According to vdW-DF-cx, Ir3Ga [P4/mmm] (remark: without LO-TO splitting) has a highest Γ-point phonon frequency of 214 1/cm.